Computed values

According to transition-state theory on PBEsol with r²SCAN+rVV10's prefactor, an adsorbed In monomer at a type-B step (triangular microfacet) on Cu(111) (remark: the same calculation in r2SCAN+rVV10 missed its lab check on barriers; only a scale, as the barrier is under 3 kT) has a rate per path of hopping on the terrace (25 °C) of 2.1e+11 s⁻¹, a rate per path of hopping on the terrace (100 °C) of 2.8e+11 s⁻¹, a rate per path of hopping on the terrace (250 °C) of 3.9e+11 s⁻¹ and a rate per path of hopping on the terrace (400 °C) of 4.7e+11 s⁻¹. At the r²SCAN level, Co incorporated on the Ti sublattice where C54-type TiSi2(001) coherently joins O-terminated low-quartz SiO2(0001) (substituting for Ti 1.8 Å from the interface plane, one solute atom per 0.59 nm², matched at 1:1 surface cells, rotated by 0.1°, SiO2 strained by -2.9% and -3.4%, with a the shortest axis and c the longest) (remark: not checked against measurements; an idealized interface, with no sites tried inside the SiO2) shows a segregation energy from a substitutional site in bulk TiSi2 (negative if bound) of -0.90 eV. At the HSE level, Ru at the Ti position (Ru_Ti) in tetragonal strontium titanium trioxide (space group No. 140) (charge 0, spin 1, about C1 symmetry, nucleus: O with 1 Ti at 1.92 Å, 1 Ru at 1.99 Å and 2 Sr at 2.66 Å, 1.99 Å from the atom with the most spin) (remark: some of the distortion may be the host's own) shows a principal ¹⁷O hyperfine value (smallest in size) of 2.56 MHz, a principal ¹⁷O hyperfine value (middle in size) of 4.12 MHz, a principal ¹⁷O hyperfine value (largest in size) of -7.02 MHz and a core-polarization part of the isotropic ¹⁷O hyperfine coupling of 1.88 MHz. At the r²SCAN on r²SCAN+rVV10 geometries level, the reaction Si-O + HBr → Si-Br + H-O of one molecule with one Si-O bond in organosilicate glass (SiCOH) with CH3/Si = 1/3 (Si30C10O55H30 model) (at one 1.65 Å bond picked for a low transition state, with the attacked Si bonded to 3 O and 1 C, and the leaving O to 2 Si at an angle of 122° to the bond) (remark: barely checked against measurements; the glass is a bond-switching model; probably about 0.2 eV too low, to judge by coupled cluster on molecules) shows a transition-state energy (relative to the free gas and the empty glass) of 1.01 eV and an activation barrier (from the molecule's lowest state beside the bond) of 1.23 eV. According to PBEsol with spin–orbit coupling + Landauer transport, the symmetric [1-10] tilt boundary Σ19 (116) with N solute in its core in body-centred cubic W (interstitial, 1.62 solute atoms per nm²) (remark: the same calculation in r2SCAN missed its lab check on pure metals' clean boundaries; may not be converged) has a specific resistance added to the clean boundary's of -0.12 fΩ m², a specific resistance of 1.30 fΩ m², a mean electron reflection probability of 51.4 % and a Landauer conductance per area of 0.3954 ×10¹⁵ S/m². At the ωB97X-D3(BJ) level, the reaction of ZrF4 with SiH2Cl2 to form Zr(SiHCl2)F3 and HF in the gas phase (remark: an atom bridges the metal and another atom in the product) shows a reaction entropy at 298 K and 1 bar of 3.5 J/(mol K) and a zero-point contribution to the reaction enthalpy of -2.3 kJ/mol. At the rev-vdW-DF2 level, the band of the torsion of OH bonded to Ga (5 modes per cell) on GaN(10-10) passivated with one OH group on every outermost Ga and one H atom on every outermost N (1.0 nm² cell) (remark: not checked against measurements) shows an infrared intensity (per cell, field normal to the surface) of 0.0 km/mol. According to r²SCAN with HSE06 band edges, Gd at the Al position (Gd_Al) in Al7BN8 (space group No. 8) (an ordered alloy, on the 4b site with 4 N neighbours at a mean 1.90 Å, with the pure elements as reservoirs) (remark: not converged with the cell's size; the guest's 4f shell is frozen; not checked against measurements) has a formation energy with Fermi level in mid gap of 1.90 eV and a most stable charge with Fermi level in mid gap of 0.00 e. According to r²SCAN+rVV10, the reaction O-Sn(iPr)(NMe2)2* + H2O → O-Sn(iPr)(NMe2)(OH)* + HNMe2 (co-reactant's ligand exchange; following O-H* + Sn(iPr)(NMe2)3 → O-Sn(iPr)(NMe2)2* + HNMe2; the grafted Sn is bonded to one O of the surface) on hydroxylated rutile SnO2(110) with 4.7 on-top OH and 4.7 bridging OH per square nanometre (1.29 nm² cell) (remark: this method missed its lab check on barriers; a lower path may exist; other bonds change too; sensitive to the slab's thickness) has a reverse barrier (from the adsorbed products) of 0.73 eV and an overall barrier (largest rise from any state to a later one, desorption included) of 0.77 eV. At the GGA-PBEsol level, the band of the bend of OH bonded to two Al (mixed with the rock of CH3 bonded to Si; the 3rd highest in wavenumber of 3 such; 5 modes per cell) at the reacting site before the step O-SiMe3* + Al2Me6 → O-Al2Me5* + SiMe4 (earlier: SiMe3(NMe2) binds at O-H and loses NMe2 as HNMe2) on hydroxylated α-Al2O3(0001), with 15.3 bridging OH per nm² (1.4 nm² cell) (remark: such values missed their lab check in r2SCAN+rVV10) shows a harmonic wavenumber (intensity-weighted mean) of 794 cm-1. At the ωB97X-D3(BJ) level, the gas-phase protolysis SiH3N(CH3)2 + CH3CH2OH → SiH3OCH2CH3 + HN(CH3)2 shows an activation entropy at 298 K and 1 bar (from separated reactants, singlet path) of -181.3 J/(mol K) and a zero-point contribution to the activation enthalpy (from separated reactants, singlet path) of -1.7 kJ/mol. According to r²SCAN, a Ga atom (neighbours O at 1.84, 1.89 and 1.90 Å; H at 1.53 Å; nearest metal Zn at 2.83 Å; 1.53 Å from the defect) at an O vacancy holding one H (charge +1; as H on metal; the missing O was bonded to 3 Ga; nearest metals Ga at 1.7 Å, Ga at 2.7 Å, Ga at 2.8 Å, Ga at 3.1 Å and Ga at 3.4 Å) in gallium zinc oxide (amorphous, 5 Ga per 1 Zn) (remark: not checked against measurements; a learned potential made the glass; without the cell's charged background, about 0.2 eV higher per unit of positive charge; with the core hole its sign may differ) has an initial-state Ga 1s binding-energy shift (relative to its element's mean in the defect-free film) of -0.03 eV and an initial-state Ga 1s binding-energy shift (relative to the same atom without the defect) of -0.27 eV. At the harmonic transition-state theory on r²SCAN+rVV10//rev-vdW-DF2 level, the reaction Ru(C2H5)Cp(CO)2* → Ru(C2H5)(CO)2* + (Cp)* on Ru(0001) precovered with 3.1 C2H5 per nm² (1.59 nm² cell) (remark: the same calculation in rev-vdW-DF2 missed its lab check on clean surfaces' barriers; the barrier may be too high, as the path starts above the reactants' lowest state; the path may rise further; any barrier to entering the layer is left out; only an estimate, as no saddle converged; may be too fast, as any rise to the separated fragments isn't counted) shows a log10 of the reaction probability per collision from the gas (300 °C, if the layer doesn't block it) of 0.0. According to HISS, interstitial hydrogen close to the interface of amorphous Al2O3 with the (001) face of In2O3 in the bixbyite structure (7.3 Å into the bixbyite In2O3 from interface 1, bonded to 1 O at charge +1, bonded to 2 In at charge -1) (remark: one site in one model; its depth differs with its charge; the same calculation in HSE06 missed its lab check) has an effective correlation energy U (charge 0) of -3.17 eV. At the G0W0@ωB97X-D3(BJ)//ωB97X-D3(BJ) level, gaseous Mn(CO)5 (name: pentacarbonylmanganese) (remark: not checked against measurements) shows a binding energy of occupied level 13 (counted from the highest, with levels of like energy grouped) of 19.0 eV, a binding energy of occupied level 14 (counted from the highest, with levels of like energy grouped) of 19.2 eV, a binding energy of occupied level 15 (counted from the highest, with levels of like energy grouped) of 19.9 eV and a binding energy of occupied level 16 (counted from the highest, with levels of like energy grouped) of 35.0 eV. According to rev-vdW-DF2, the reaction IrCl(CO)* → IrCl* + CO* on Si-terminated IrSi(011) (axes b < a < c) precovered with 2.5 Cl per nm² (1.57 nm² cell) (remark: this method missed its lab check on clean surfaces' barriers; an adsorbed state may be short-lived) has an activation barrier from the adsorbed reactant of 1.13 eV.